Calculated properties

Formula; Case; Functional; Remark; CBM depth below vacuum [eV]
Nb2Mo3S7Se3; sheet; LDA; doubtful; 5.92